{"formula": "SnGeSSe", "sg": "Pm, No. 6", "case": "freestanding sheet, 4 ML", "xc": "DFT-LDA", "remark": "doubtful", "ionization potential (IP) [eV]": 5.19}
{"formula": "beta-gallium monoselenide", "sg": "P6₃/mmc, No. 194", "case": "freestanding sheet, 1 monolayer", "xc": "SCAN", "ionization potential (IP) [eV]": 6.10, "experimental value": "GaSe (phase not stated): ionisation energy 5.4 eV"}
{"formula": "(110)-oriented half-Heusler TiPtGe surface", "sg": "F-43m, No. 216", "case": "10.6-Å-thick slab", "xc": "GGA-PBE", "ionization potential (IP) [eV]": 4.28}
{"formula": "GeSi2N4", "sg": "P21/m", "case": "(010) surface, 7.4 Å film", "xc": "GGA-PBE", "ionization potential (IP) [eV]": 5.97}
{"formula": "(001)-oriented SiGe surface", "sg": "C2/m, No. 12", "case": "film thickness: 13.4 Å, termination: H", "xc": "HSE06@PBE", "ionization potential (IP) [eV]": 5.05}
{"formula": "(100)-oriented beta-gallium sesquioxide surface", "case": "17.9-Å-thick slab", "xc": "GGA-PBEsol", "ionization potential (IP) [eV]": 7.07}
{"formula": "Hf₃SnSe₂S₆", "sg": "C2/m, No. 12", "case": "freestanding sheet, 2 ML", "xc": "r2SCAN+D3(BJ)", "ionization potential (IP) [eV]": 6.56}
{"formula": "(110)-oriented B1 lead monosulfide surface", "case": "8.5-Å-thick slab", "xc": "SCAN", "ionization potential (IP) [eV]": 4.90, "experimental value": "PbS (Fm-3m): ionisation energy 5 eV (photoemission threshold)"}